Computed values

Q: What does PBEsol+D3(BJ) give for the (001) surface of rutile GeO2 in P42/mnm (4.3 Å film)?
A: The IP is 6.87 eV.

Q: What does GGA-PBEsol give for a 2D sheet of NbWS4?
A: The density of states within about 0.4 eV of the Fermi energy is 0.437 states/eV per atom.

Task: estimate the HSE06@PBE result for the (001) surface of Ag4WO4 in I4/mmm (4.8 Å film).
Answer: conduction band minimum below the vacuum level 3.47 eV

Task: estimate the r²SCAN result for WTi3Si4 in Pmm2.
Answer: density of states within about 0.4 eV of the Fermi energy 0.500 states/eV per atom

Task: estimate the r²SCAN result for a neutral phosphorus vacancy (site 2 of 2) in LaYP2O8 in I-4m2 (36-atom cell, from the pure elements).
Answer: E_f 16.81 eV

Q: What does GGA-PBE give for a neutral Cu interstitial in orthorhombic tridymite (SiO2) in C2221 (36-atom cell)?
A: The total spin moment ms of the cell is 1 μ_B and the highest spin magnetic moment among all atomic sites is 0.897 μ_B.

Q: What does PET-OMAD-S (machine-learned potential) give for the (11-20) surface of GaAlAsBi in R3m (8.6 Å film)?
A: The surface energy per unit area is 0.39 J/m^2.

Q: What does r²SCAN give for tetragonal lanthanum dicarbide?
A: The density of states within about 0.2 eV of the Fermi energy is 0.314 states/eV per atom and the Fermi velocity averaged over the Fermi surface is 7.750 10⁵ m/s.